Zn2SnO4 (P4122) with 25% of the Sn sites occupied by W (3.1×10²¹ cm⁻³), periodically doped with neutral impurities, r2SCAN cell parameters from before doping, excluding SOC by HSE06 on r2SCAN geometries (remark: not checked against measurements) -> average majority-spin W d-level energy in the conduction band above the valence-band edge 5.01 eV, bottom edge of the W d level (majority spin) in the CB relative to the VBM 4.59 eV, top of the W d level in the majority-spin channel of the conduction band above the valence band maximum 5.18 eV, occupation of the majority-spin W d level in the conduction band 0.0 %, fraction on W of the W d level in the majority-spin conduction band 72 %